Computed values

Task: estimate the DFT-PBEsol result for the (100) face of B$_3$NP$_2$ (No. 44) (slab thickness = 9.0 Å).
Answer: surface energy 1.28 J/m²

Q: What does DFT (LDA) give for the (001) surface of Ta2NbC3 (Immm) (4.7 Å film) (remark: doubtful: it includes the strain energy of another functional's geometry)?
A: The surface energy is 4.15 J/m².

Task: estimate the MACE-MPA-0 (machine-learned potential) result for the (010) face of Li$_2$TaNbO$_6$ (No. 38) (slab thickness = 6.6 Å).
Answer: surface energy 0.25 J/m²

Q: What does DFT-PBEsol give for the (11-20) surface of CoAl3 (R-3m) (4.2 Å film)?
A: The surface energy is 1.59 J/m².

Q: What does PET-OMat-S (machine-learned potential) give for the (001) face of ullmannite-type PdSbS (slab thickness = 9.4 Å)?
A: The surface energy is 0.40 J/m².

Q: What does DFT (LDA) give for the (100) face of ordered PbS$_{0.5}$Se$_{0.5}$ (No. 129) (slab thickness = 8.6 Å)?
A: The surface energy is 0.49 J/m².

Task: estimate the DFT-PBE result for the (010) surface of LiLa2RuO6 (P21/c) (8.7 Å film) (remark: not the ground state).
Answer: surface energy 1.03 J/m²

Task: estimate the DFT (LDA) result for the (11-20) surface of BaTlSiH (P3m1) (6.8 Å film) (remark: doubtful: it includes the strain energy of another functional's geometry).
Answer: surface energy 0.83 J/m²

Q: What does DFT-PBE give for the (110) surface of rock-salt LiCl (Fm-3m) (14.3 Å film) (remark: doubtful: it includes the strain energy of another functional's geometry)?
A: The surface energy is 0.29 J/m².

Task: estimate the DFT-PBEsol result for the (0001) face of Li$_3$Bi (lithium bismuthide) (No. 194) (slab thickness = 16.9 Å).
Answer: surface energy 0.37 J/m²

Q: What does DFT-r2SCAN give for the (010) face of Fe$_2$Co$_2$PtNi (No. 38) (slab thickness = 5.5 Å) (remark: doubtful: it includes the strain energy of another functional's geometry)?
A: The surface energy is 2.36 J/m².

Task: estimate the DFT-r2SCAN result for the (001) face of HfZr$_2$CN$_2$ (No. 71) (slab thickness = 9.8 Å) (remark: doubtful: it includes the strain energy of another functional's geometry).
Answer: surface energy 2.48 J/m²